Relaxed structures from a DFT study of Ag substituting for Si at the (011) twin boundary in MnP-type NiSi

They can include metastable forms and reference structures, such as a clean host or a free molecule. Learned potentials proposed many of the starting structures, and made any amorphous part.

A periodic cell (1 Ag, 80 Ni and 79 Si atoms), relaxed in r2SCAN with the first 24 atoms held:
160
Lattice="5.111 6.4961 0 -5.111 6.4961 0 0 0 28.746" pbc="T T T"
Ni 1.278 2.086 0
Ni -1.278 2.733 0
Ni -1.278 5.334 0
Ni 3.833 5.334 0
Ni -3.833 5.981 0
Ni 1.278 5.981 0
Ni 1.278 8.582 0
Ni -1.278 9.229 0
Si -0.401 0.762 0.951
Si 0.401 4.01 0.951
Si -0.401 7.258 0.951
Si 0.401 10.507 0.951
Si -2.846 5.54 1.96
Si 2.265 5.54 1.96
Si -2.265 8.788 1.96
Si 2.846 8.788 1.96
Si -0.291 2.292 26.787
Si 0.291 5.54 26.787
Si -0.291 8.788 26.787
Si 0.291 12.036 26.787
Si -2.956 4.011 27.796
Si 2.155 4.01 27.796
Si -2.155 7.258 27.796
Si 2.956 7.258 27.796
Ni -1.219 4.211 2.686
Ni -3.895 7.459 2.684
Ni 1.218 7.459 2.684
Ni -1.219 10.708 2.683
Ni 1.313 3.662 3.069
Ni -1.318 6.909 3.07
Ni 3.794 6.909 3.067
Ni 1.315 10.159 3.067
Si -0.35 2.341 3.844
Si 0.345 5.591 3.842
Si -0.348 8.839 3.836
Si 0.343 12.085 3.842
Si -2.19 3.988 4.789
Si 2.921 3.985 4.787
Si -2.932 7.231 4.787
Si 2.191 7.235 4.788
Ni 1.237 2.686 5.581
Ni -1.248 5.934 5.585
Ni 3.867 5.931 5.589
Ni 1.237 9.184 5.579
Ni -1.322 2.105 5.93
Ni -3.803 5.347 5.925
Ni 1.318 5.349 5.923
Ni -1.324 8.596 5.91
Si 0.351 0.8 6.698
Si -0.357 4.048 6.7
Si 0.36 7.296 6.673
Si -0.369 10.535 6.702
Si -2.2 5.652 7.667
Si 2.925 5.659 7.675
Si -2.927 8.913 7.662
Si 2.178 8.909 7.666
Ni -1.24 7.604 8.399
Ni 1.224 10.854 8.441
Ni 1.242 4.361 8.452
Ni 3.866 7.614 8.453
Ni 1.302 7.009 8.743
Ni -1.32 3.771 8.758
Ni -3.812 7.021 8.764
Ni -1.323 10.262 8.781
Si 0.373 2.485 9.594
Si -0.361 5.708 9.584
Si 0.361 8.953 9.581
Si -0.379 12.204 9.591
Si -2.912 4.113 10.519
Si 2.86 7.314 10.498
Si -2.203 7.366 10.457
Si 2.18 4.085 10.578
Ni -1.331 2.689 11.163
Ni -3.902 6.02 11.284
Ni 1.263 6.06 11.27
Ni -1.22 9.291 11.294
Ni 1.439 2.107 11.6
Ni -1.439 5.615 11.585
Ni 3.765 5.494 11.709
Ni 1.312 8.75 11.696
Si -0.296 0.956 12.362
Si -0.277 7.384 12.407
Si 0.283 10.665 12.421
Ag 0.178 4.082 12.562
Si 2.127 5.64 13.442
Si -2.921 5.674 13.411
Si -2.158 8.949 13.403
Si 2.996 9.025 13.38
Ni 3.829 6.982 14.33
Ni -3.826 7.62 14.306
Ni -1.271 6.961 14.373
Ni 1.302 7.624 14.368
Ni 1.266 10.224 14.38
Ni -1.24 10.869 14.368
Ni 1.408 3.66 14.616
Ni -1.374 4.375 14.637
Si -0.382 2.422 15.307
Si 0.418 5.678 15.33
Si -0.392 8.934 15.32
Si 0.403 12.224 15.299
Si -2.276 7.447 16.312
Si 2.842 7.433 16.301
Si -2.903 4.2 16.379
Si 2.314 4.223 16.46
Ni 1.23 2.294 17.059
Ni -1.226 5.524 17.063
Ni 3.929 5.549 17.095
Ni 1.224 8.757 17.079
Ni -1.315 2.829 17.424
Ni -3.794 6.083 17.445
Ni 1.332 6.085 17.471
Ni -1.288 9.306 17.468
Si -0.331 0.925 18.219
Si 0.337 4.155 18.229
Si -0.344 7.375 18.224
Si 0.357 10.642 18.235
Si -2.19 5.749 19.165
Si 2.939 5.761 19.185
Si -2.921 9.003 19.165
Si 2.198 8.995 19.169
Ni -1.238 3.805 19.971
Ni 1.248 7.049 19.976
Ni -3.864 7.052 19.972
Ni -1.235 10.3 19.979
Ni 1.32 4.39 20.31
Ni -1.315 7.639 20.297
Ni 3.803 7.645 20.302
Ni 1.324 10.882 20.313
Si 0.37 2.443 21.079
Si -0.363 5.693 21.08
Si 0.369 8.933 21.082
Si -0.356 12.19 21.085
Si -2.912 7.309 22.048
Si -2.188 4.061 22.053
Si 2.924 4.064 22.053
Si 2.201 7.309 22.05
Ni -1.233 2.114 22.824
Ni -3.868 5.362 22.824
Ni 1.241 5.364 22.823
Ni -1.235 8.61 22.82
Ni 1.318 2.7 23.158
Ni -1.312 5.947 23.162
Ni 3.8 5.947 23.165
Ni 1.317 9.195 23.163
Si 0.373 0.751 23.959
Si -0.366 3.998 23.96
Si 0.371 7.246 23.959
Si -0.365 10.493 23.961
Si -2.9 5.594 24.907
Si 2.211 5.594 24.907
Si -2.208 8.842 24.904
Si 2.904 8.842 24.905
Ni 1.241 3.665 25.677
Ni -1.238 6.913 25.678
Ni 3.873 6.913 25.678
Ni 1.241 10.161 25.678
Ni -1.336 4.213 26.063
Ni -3.772 7.461 26.063
Ni 1.338 7.461 26.063
Ni -1.337 10.709 26.063

A periodic cell (1 Ag, 80 Ni and 79 Si atoms), relaxed in r2SCAN with the first 24 atoms held:
160
Lattice="5.111 6.4961 0 -5.111 6.4961 0 0 0 28.746" pbc="T T T"
Ni 1.278 2.086 0
Ni -1.278 2.733 0
Ni -1.278 5.334 0
Ni 3.833 5.334 0
Ni -3.833 5.981 0
Ni 1.278 5.981 0
Ni 1.278 8.582 0
Ni -1.278 9.229 0
Si -0.401 0.762 0.951
Si 0.401 4.01 0.951
Si -0.401 7.258 0.951
Si 0.401 10.507 0.951
Si -2.846 5.54 1.96
Si 2.265 5.54 1.96
Si -2.265 8.788 1.96
Si 2.846 8.788 1.96
Si -0.291 2.292 26.787
Si 0.291 5.54 26.787
Si -0.291 8.788 26.787
Si 0.291 12.036 26.787
Si -2.956 4.011 27.796
Si 2.155 4.01 27.796
Si -2.155 7.258 27.796
Si 2.956 7.258 27.796
Ni -1.218 4.212 2.683
Ni -3.895 7.46 2.682
Ni 1.217 7.461 2.686
Ni -1.22 10.709 2.685
Ni 1.315 3.664 3.068
Ni -1.317 6.91 3.067
Ni 3.793 6.911 3.07
Ni 1.313 10.159 3.067
Si -0.348 2.344 3.841
Si 0.346 5.592 3.842
Si -0.354 8.841 3.84
Si 0.343 12.089 3.839
Si -2.19 3.988 4.784
Si 2.919 3.997 4.789
Si -2.927 7.24 4.785
Si 2.187 7.243 4.79
Ni 1.239 2.697 5.583
Ni -1.247 5.935 5.576
Ni 3.864 5.937 5.589
Ni 1.231 9.194 5.576
Ni -1.32 2.111 5.924
Ni -3.801 5.351 5.917
Ni 1.311 5.359 5.931
Ni -1.332 8.612 5.925
Si 0.363 0.811 6.685
Si -0.354 4.049 6.705
Si 0.338 7.309 6.678
Si -0.369 10.547 6.714
Si -2.196 5.67 7.65
Si 2.907 5.671 7.673
Si -2.929 8.95 7.675
Si 2.176 8.904 7.653
Ni 3.873 7.63 8.422
Ni 1.25 10.853 8.431
Ni 1.226 4.375 8.494
Ni -1.259 7.631 8.452
Ni 1.288 7.033 8.724
Ni -1.327 3.756 8.764
Ni -3.775 7.047 8.752
Ni -1.318 10.281 8.805
Si -0.444 5.727 9.519
Si -0.316 12.246 9.472
Si 0.353 2.461 9.618
Si 0.375 8.966 9.591
Si -2.906 4.08 10.538
Si 2.87 7.316 10.509
Si -2.237 7.365 10.55
Si 2.171 4.068 10.586
Ni 1.113 6.023 11.086
Ni -1.258 2.744 11.325
Ni -3.861 6.016 11.298
Ni -1.236 9.26 11.307
Ni 3.856 5.405 11.415
Ni -1.362 5.472 11.675
Ni 1.338 8.722 11.702
Ni 1.295 2.205 11.753
Si -0.354 0.788 12.426
Si 0.282 4.162 12.43
Si -0.269 7.378 12.424
Si 0.219 10.64 12.479
Ag 2.245 5.691 13.309
Si -2.945 5.68 13.41
Si 2.952 8.87 13.465
Si -2.123 8.964 13.463
Ni 1.217 3.593 14.421
Ni -1.272 4.347 14.364
Ni -1.263 6.948 14.385
Ni -3.784 7.583 14.376
Ni 1.317 10.233 14.38
Ni 3.958 7.031 14.505
Ni 1.245 7.7 14.508
Ni -1.198 10.78 14.615
Si 0.443 5.666 15.28
Si -0.408 2.443 15.391
Si -0.375 8.896 15.387
Si 0.465 12.181 15.357
Si -2.815 4.154 16.346
Si 2.264 4.192 16.315
Si -2.277 7.408 16.33
Si 2.822 7.424 16.347
Ni 3.911 5.517 17.046
Ni 1.235 2.273 17.072
Ni -1.199 5.503 17.065
Ni 1.227 8.746 17.118
Ni -1.311 2.802 17.501
Ni -3.766 6.045 17.483
Ni 1.316 6.041 17.461
Ni -1.312 9.304 17.459
Si -0.323 0.869 18.227
Si 0.351 4.126 18.236
Si -0.345 7.369 18.226
Si 0.347 10.625 18.231
Si -2.167 5.731 19.177
Si 2.936 5.734 19.156
Si -2.915 8.983 19.173
Si 2.191 8.986 19.203
Ni -1.231 3.785 19.99
Ni -3.855 7.031 19.984
Ni 1.251 7.031 19.978
Ni -1.236 10.285 19.977
Ni 1.327 4.377 20.309
Ni -1.309 7.622 20.306
Ni 3.807 7.62 20.304
Ni 1.324 10.877 20.311
Si 0.378 2.425 21.081
Si -0.357 5.675 21.087
Si 0.369 8.925 21.085
Si -0.362 12.171 21.081
Si -2.189 4.055 22.059
Si 2.925 4.053 22.053
Si -2.907 7.301 22.056
Si 2.2 7.303 22.052
Ni -1.231 2.107 22.823
Ni -3.869 5.357 22.822
Ni 1.245 5.356 22.825
Ni -1.231 8.602 22.828
Ni 1.321 2.694 23.162
Ni -1.308 5.94 23.168
Ni 3.802 5.942 23.161
Ni 1.318 9.187 23.165
Si 0.374 0.745 23.96
Si -0.362 3.991 23.961
Si 0.374 7.239 23.963
Si -0.364 10.489 23.961
Si -2.901 5.592 24.907
Si 2.213 5.592 24.907
Si -2.207 8.84 24.908
Si 2.904 8.84 24.906
Ni 1.242 3.663 25.679
Ni -1.237 6.911 25.678
Ni 3.874 6.912 25.677
Ni 1.242 10.159 25.679
Ni -1.336 4.212 26.062
Ni -3.773 7.46 26.064
Ni 1.34 7.46 26.065
Ni -1.336 10.708 26.063

A slab (1 Ag, 80 Ni and 79 Si atoms), relaxed in r2SCAN with the first 24 atoms held:
160
Lattice="5.111 6.4961 0 -5.111 6.4961 0 0 0 40.47" pbc="T T F"
Si -0.293 2.347 19.711
Si 0.298 5.595 19.711
Si -0.293 8.843 19.711
Si 0.298 12.091 19.711
Si -2.95 4.055 20.719
Si 2.161 4.055 20.719
Si -2.156 7.303 20.719
Si 2.955 7.303 20.719
Ni 1.278 2.13 21.662
Ni -1.276 2.772 21.68
Ni -1.273 5.379 21.662
Ni 3.838 5.378 21.662
Ni -3.829 6.02 21.68
Ni 1.282 6.02 21.68
Ni 1.278 8.627 21.662
Ni -1.276 9.268 21.68
Si -0.399 0.802 22.62
Si 0.404 4.05 22.62
Si -0.399 7.298 22.62
Si 0.404 10.546 22.62
Si -2.842 5.568 23.636
Si 2.269 5.568 23.636
Si -2.263 8.816 23.636
Si 2.848 8.816 23.636
Ag 2.117 5.767 6.009
Si -2.948 5.704 6.558
Si 2.903 8.834 6.591
Si -2.185 8.99 6.579
Ni -1.272 7 7.309
Ni 1.293 10.252 7.296
Ni 1.225 3.675 7.353
Ni 3.892 7.009 7.387
Ni -1.341 4.363 7.484
Ni -3.749 7.603 7.561
Ni 1.297 7.671 7.648
Ni -1.344 10.849 7.579
Si 0.412 5.66 8.088
Si -0.358 2.43 8.239
Si -0.362 8.963 8.229
Si 0.361 12.159 8.235
Si -2.867 4.212 9.262
Si 2.205 4.219 9.255
Si -2.219 7.448 9.285
Si 2.896 7.482 9.288
Ni -1.216 5.523 10.023
Ni 3.872 5.536 10.018
Ni 1.23 8.785 10.046
Ni 1.237 2.28 10.051
Ni 1.303 6.115 10.295
Ni -1.3 2.859 10.379
Ni -3.797 6.1 10.368
Ni -1.313 9.355 10.356
Si -0.358 0.912 11.142
Si 0.371 4.184 11.138
Si -0.353 7.414 11.126
Si 0.347 10.669 11.132
Si -2.193 5.805 12.086
Si 2.901 5.798 12.078
Si -2.91 9.06 12.103
Si 2.2 9.06 12.102
Ni -1.233 3.867 12.887
Ni -3.868 7.113 12.886
Ni 1.243 7.112 12.877
Ni -1.238 10.359 12.894
Ni 1.321 4.447 13.227
Ni -1.31 7.693 13.209
Ni 3.792 7.693 13.219
Ni 1.318 10.951 13.207
Si 0.364 2.5 14
Si -0.357 5.752 13.997
Si 0.366 9.003 13.996
Si -0.365 12.247 13.993
Si -2.195 4.118 14.962
Si 2.92 4.118 14.972
Si -2.912 7.365 14.964
Si 2.193 7.363 14.963
Ni -1.238 2.17 15.738
Ni -3.871 5.421 15.735
Ni 1.239 5.418 15.744
Ni -1.235 8.667 15.739
Ni 1.316 2.753 16.086
Ni -1.312 6.001 16.083
Ni 3.799 6.003 16.082
Ni 1.316 9.248 16.084
Si 0.369 0.805 16.876
Si -0.367 4.052 16.877
Si 0.37 7.301 16.878
Si -0.363 10.551 16.877
Si -2.903 5.648 17.823
Si 2.209 5.649 17.827
Si -2.202 8.898 17.826
Si 2.906 8.896 17.825
Ni 1.242 3.718 18.601
Ni -1.238 6.966 18.6
Ni 3.874 6.966 18.6
Ni 1.243 10.214 18.601
Ni -1.334 4.27 18.977
Ni -3.773 7.518 18.977
Ni 1.339 7.519 18.981
Ni -1.333 10.767 18.98
Ni -1.215 4.238 24.355
Ni -3.89 7.486 24.355
Ni 1.221 7.486 24.355
Ni -1.215 10.735 24.355
Ni 1.318 3.692 24.743
Ni -1.312 6.94 24.743
Ni 3.799 6.94 24.743
Ni 1.318 10.188 24.743
Si -0.34 2.37 25.515
Si 0.346 5.619 25.515
Si -0.34 8.867 25.515
Si 0.346 12.115 25.516
Si -2.186 4.018 26.464
Si 2.925 4.018 26.464
Si -2.919 7.266 26.464
Si 2.192 7.266 26.464
Ni 1.244 2.715 27.267
Ni -1.238 5.963 27.267
Ni 3.873 5.963 27.267
Ni 1.244 9.211 27.267
Ni -1.315 2.132 27.596
Ni -3.79 5.38 27.596
Ni 1.321 5.38 27.596
Ni -1.315 8.629 27.596
Si 0.357 0.827 28.376
Si -0.351 4.075 28.376
Si 0.357 7.323 28.376
Si -0.351 10.571 28.376
Si -2.192 5.676 29.345
Si 2.919 5.676 29.345
Si -2.913 8.924 29.345
Si 2.198 8.924 29.345
Ni 1.252 4.366 30.13
Ni -1.246 7.614 30.131
Ni 3.865 7.614 30.131
Ni 1.252 10.863 30.131
Ni -1.32 3.785 30.439
Ni -3.785 7.034 30.439
Ni 1.326 7.034 30.439
Ni -1.32 10.282 30.439
Si 0.34 2.474 31.21
Si -0.333 5.721 31.21
Si 0.34 8.97 31.21
Si -0.334 12.218 31.21
Si -2.898 3.955 32.262
Si 2.212 3.956 32.261
Si -2.207 7.203 32.262
Si 2.904 7.203 32.262
Ni -1.206 2.643 32.953
Ni -3.9 5.892 32.953
Ni 1.212 5.892 32.953
Ni -1.206 9.14 32.952
Ni 1.279 2.009 33.189
Ni -1.272 5.257 33.189
Ni 3.839 5.257 33.189
Ni 1.279 8.505 33.189
Si -0.4 0.707 33.965
Si 0.406 3.955 33.965
Si -0.4 7.203 33.965
Si 0.406 10.451 33.965

A slab (1 Ag, 80 Ni and 79 Si atoms), relaxed in r2SCAN with the first 24 atoms held:
160
Lattice="5.111 6.4961 0 -5.111 6.4961 0 0 0 40.47" pbc="T T F"
Si -0.293 2.347 19.711
Si 0.298 5.595 19.711
Si -0.293 8.843 19.711
Si 0.298 12.091 19.711
Si -2.95 4.055 20.719
Si 2.161 4.055 20.719
Si -2.156 7.303 20.719
Si 2.955 7.303 20.719
Ni 1.278 2.13 21.662
Ni -1.276 2.772 21.68
Ni -1.273 5.379 21.662
Ni 3.838 5.378 21.662
Ni -3.829 6.02 21.68
Ni 1.282 6.02 21.68
Ni 1.278 8.627 21.662
Ni -1.276 9.268 21.68
Si -0.399 0.802 22.62
Si 0.404 4.05 22.62
Si -0.399 7.298 22.62
Si 0.404 10.546 22.62
Si -2.842 5.568 23.636
Si 2.269 5.568 23.636
Si -2.263 8.816 23.636
Si 2.848 8.816 23.636
Si -2.921 5.659 6.578
Si 2.916 8.835 6.596
Si -2.168 8.944 6.64
Ni 1.293 10.227 7.318
Ni 1.241 3.638 7.401
Ni -1.252 6.948 7.35
Ni 3.843 6.955 7.391
Ni -1.319 4.334 7.535
Ni -3.744 7.561 7.563
Ni 1.332 7.65 7.634
Ni -1.345 10.786 7.689
Si 0.488 5.644 8.037
Si -0.354 2.373 8.22
Si -0.324 8.909 8.245
Si 0.354 12.136 8.238
Si -2.871 4.208 9.277
Si 2.175 4.231 9.29
Si -2.227 7.438 9.294
Si 2.876 7.442 9.289
Ni 1.228 2.265 10.047
Ni -1.204 5.52 10.006
Ni 3.869 5.523 10.034
Ni 1.24 8.768 10.065
Ni 1.302 6.102 10.347
Ni -1.315 9.354 10.333
Ni -1.301 2.837 10.355
Ni -3.803 6.091 10.369
Si -0.361 0.903 11.146
Si 0.355 4.165 11.141
Si -0.364 7.412 11.123
Si 0.351 10.656 11.136
Si -2.189 5.795 12.077
Si 2.906 5.796 12.096
Si -2.904 9.051 12.095
Si 2.212 9.052 12.107
Ni -1.232 3.859 12.894
Ni -3.863 7.107 12.886
Ni 1.239 7.111 12.879
Ni -1.238 10.351 12.894
Ni 1.318 4.441 13.223
Ni -1.312 7.685 13.211
Ni 3.795 7.686 13.227
Ni 1.323 10.943 13.209
Si 0.368 2.494 13.999
Si -0.358 5.746 13.999
Si 0.365 8.997 13.997
Si -0.359 12.24 13.995
Si -2.194 4.114 14.969
Si 2.918 4.115 14.97
Si -2.913 7.362 14.966
Si 2.192 7.361 14.965
Ni -1.237 2.166 15.742
Ni -3.871 5.417 15.737
Ni 1.24 5.415 15.745
Ni -1.236 8.664 15.74
Ni 1.317 2.75 16.087
Ni -1.312 5.999 16.084
Ni 3.8 6 16.082
Ni 1.315 9.245 16.086
Si 0.371 0.802 16.877
Si -0.367 4.049 16.878
Si 0.37 7.298 16.879
Si -0.363 10.548 16.878
Si -2.903 5.648 17.824
Si 2.209 5.649 17.827
Si -2.203 8.898 17.826
Si 2.906 8.896 17.827
Ni 1.242 3.717 18.601
Ni -1.238 6.966 18.6
Ni 3.874 6.966 18.599
Ni 1.242 10.213 18.602
Ni -1.334 4.271 18.979
Ni -3.773 7.518 18.978
Ni 1.339 7.518 18.981
Ni -1.334 10.767 18.98
Ni -1.214 4.237 24.352
Ni -3.89 7.486 24.353
Ni 1.221 7.486 24.357
Ni -1.215 10.735 24.357
Ni 1.319 3.692 24.743
Ni -1.312 6.939 24.742
Ni 3.797 6.94 24.744
Ni 1.318 10.188 24.745
Si -0.336 2.37 25.512
Si 0.344 5.617 25.515
Si -0.341 8.866 25.517
Si 0.344 12.117 25.513
Si -2.179 4.008 26.461
Si 2.926 4.017 26.465
Si -2.916 7.262 26.46
Si 2.188 7.261 26.465
Ni 1.246 2.713 27.265
Ni -1.238 5.957 27.265
Ni 3.873 5.962 27.273
Ni 1.244 9.207 27.265
Ni -1.309 2.122 27.59
Ni -3.786 5.368 27.583
Ni 1.318 5.374 27.597
Ni -1.318 8.627 27.599
Si 0.381 0.821 28.359
Si -0.351 4.068 28.38
Si 0.35 7.319 28.377
Si -0.35 10.566 28.374
Si -2.198 5.677 29.342
Si 2.913 5.652 29.345
Si 2.203 8.91 29.337
Si -2.92 8.922 29.354
Ni 1.244 4.359 30.148
Ni -1.254 7.613 30.143
Ni 3.88 7.594 30.072
Ni 1.256 10.847 30.118
Ni -1.325 3.779 30.436
Ni -3.784 7.032 30.442
Ni 1.326 7.024 30.431
Ni -1.317 10.27 30.44
Si 0.312 2.453 31.23
Si -0.358 5.725 31.204
Si 0.344 8.956 31.208
Si -0.316 12.204 31.21
Si 2.947 7.235 32.184
Si 2.217 3.919 32.262
Si -2.896 3.987 32.26
Si -2.212 7.204 32.302
Ni 1.232 5.886 32.874
Ni -1.221 2.662 32.986
Ni -3.921 5.905 32.995
Ni -1.19 9.129 32.951
Ni 1.254 2.008 33.215
Ni -1.266 5.273 33.2
Ni 3.825 5.269 33.174
Ni 1.302 8.519 33.183
Si 0.411 3.978 33.965
Si -0.351 7.197 34.022
Si 0.397 10.455 33.955
Si -0.412 0.72 34.082
Ag 2.384 6.928 35.014

A slab (80 Ni and 80 Si atoms), relaxed in r2SCAN with the first 24 atoms held:
160
Lattice="5.111 6.4961 0 -5.111 6.4961 0 0 0 40.47" pbc="T T F"
Si -0.293 2.347 19.711
Si 0.298 5.595 19.711
Si -0.293 8.843 19.711
Si 0.298 12.091 19.711
Si -2.95 4.055 20.719
Si 2.161 4.055 20.719
Si -2.156 7.303 20.719
Si 2.955 7.303 20.719
Ni 1.278 2.13 21.662
Ni -1.276 2.772 21.68
Ni -1.273 5.379 21.662
Ni 3.838 5.378 21.662
Ni -3.829 6.02 21.68
Ni 1.282 6.02 21.68
Ni 1.278 8.627 21.662
Ni -1.276 9.268 21.68
Si -0.399 0.802 22.62
Si 0.404 4.05 22.62
Si -0.399 7.298 22.62
Si 0.404 10.546 22.62
Si -2.842 5.568 23.636
Si 2.269 5.568 23.636
Si -2.263 8.816 23.636
Si 2.848 8.816 23.636
Si -2.92 5.645 6.58
Si 2.917 8.82 6.598
Si -2.167 8.93 6.641
Ni 1.295 10.213 7.32
Ni 1.242 3.624 7.402
Ni -1.251 6.934 7.352
Ni 3.844 6.941 7.394
Ni -1.317 4.32 7.537
Ni -3.743 7.547 7.565
Ni 1.334 7.636 7.636
Ni -1.344 10.772 7.691
Si 0.489 5.631 8.039
Si -0.352 2.359 8.222
Si -0.322 8.895 8.246
Si 0.355 12.122 8.24
Si -2.87 4.195 9.279
Si 2.176 4.218 9.291
Si -2.225 7.425 9.296
Si 2.877 7.429 9.291
Ni 1.229 2.252 10.049
Ni -1.203 5.507 10.008
Ni 3.87 5.51 10.036
Ni 1.241 8.755 10.066
Ni 1.303 6.089 10.348
Ni -1.313 9.341 10.334
Ni -1.3 2.824 10.356
Ni -3.802 6.078 10.371
Si -0.36 0.89 11.147
Si 0.356 4.153 11.142
Si -0.363 7.399 11.125
Si 0.352 10.643 11.137
Si -2.188 5.785 12.078
Si 2.907 5.786 12.097
Si -2.903 9.041 12.097
Si 2.213 9.042 12.109
Ni -1.232 3.849 12.896
Ni -3.862 7.097 12.888
Ni 1.24 7.101 12.881
Ni -1.237 10.341 12.896
Ni 1.319 4.431 13.224
Ni -1.311 7.675 13.213
Ni 3.796 7.677 13.228
Ni 1.324 10.933 13.21
Si 0.368 2.485 14
Si -0.357 5.737 14
Si 0.366 8.988 13.998
Si -0.358 12.23 13.996
Si -2.194 4.107 14.97
Si 2.919 4.109 14.972
Si -2.912 7.356 14.967
Si 2.193 7.354 14.966
Ni -1.237 2.16 15.742
Ni -3.87 5.411 15.739
Ni 1.24 5.409 15.746
Ni -1.235 8.658 15.741
Ni 1.317 2.745 16.087
Ni -1.311 5.994 16.084
Ni 3.801 5.995 16.083
Ni 1.316 9.239 16.086
Si 0.371 0.797 16.877
Si -0.366 4.044 16.878
Si 0.371 7.293 16.879
Si -0.362 10.543 16.879
Si -2.903 5.646 17.825
Si 2.209 5.647 17.828
Si -2.203 8.896 17.827
Si 2.906 8.894 17.827
Ni 1.243 3.716 18.601
Ni -1.237 6.965 18.6
Ni 3.874 6.965 18.6
Ni 1.243 10.211 18.602
Ni -1.333 4.269 18.977
Ni -3.773 7.517 18.979
Ni 1.339 7.518 18.982
Ni -1.333 10.766 18.98
Ni -1.215 10.735 24.35
Ni -1.214 4.238 24.356
Ni -3.889 7.488 24.362
Ni 1.221 7.486 24.357
Ni 1.318 3.693 24.748
Ni -1.314 6.941 24.744
Ni 3.801 6.939 24.739
Ni 1.32 10.188 24.742
Si -0.341 2.37 25.519
Si 0.342 5.621 25.517
Si -0.34 8.868 25.512
Si 0.349 12.114 25.512
Si -2.179 4.02 26.465
Si 2.93 4.014 26.46
Si -2.921 7.267 26.47
Si 2.196 7.263 26.462
Ni 1.244 2.717 27.272
Ni -1.24 5.966 27.278
Ni 3.879 5.96 27.251
Ni 1.246 9.217 27.256
Ni -1.311 2.133 27.601
Ni -3.785 5.377 27.595
Ni 1.32 5.373 27.589
Ni -1.313 8.631 27.595
Si 0.362 0.823 28.38
Si -0.361 4.077 28.392
Si 0.369 7.328 28.356
Si -0.35 10.575 28.377
Si 2.928 5.69 29.331
Si -2.905 8.936 29.349
Si 2.195 8.946 29.337
Si -2.197 5.69 29.363
Ni 1.253 4.377 30.113
Ni -1.233 7.627 30.113
Ni 3.877 7.648 30.11
Ni 1.249 10.871 30.135
Ni 1.327 7.048 30.415
Ni -1.311 10.305 30.443
Ni -1.328 3.817 30.476
Ni -3.785 7.061 30.459
Si 0.335 2.504 31.237
Si -0.303 5.751 31.246
Si -0.331 12.239 31.232
Si 0.349 8.973 31.253
Si -2.199 7.283 32.229
Si 2.88 7.309 32.151
Si 2.196 4.045 32.261
Si -2.921 4.058 32.294
Ni -1.25 2.721 32.971
Ni -3.903 5.994 32.998
Ni -1.219 9.229 32.961
Ni 1.231 6.005 33.075
Ni 1.311 2.113 33.219
Ni -1.273 5.359 33.217
Ni 3.781 5.389 33.223
Ni 1.254 8.608 33.342
Si -0.306 0.837 34.037
Si 0.379 4.032 33.979
Si 0.342 10.581 33.959
Si -0.546 7.323 34.101
Si 2.567 7.249 34.636
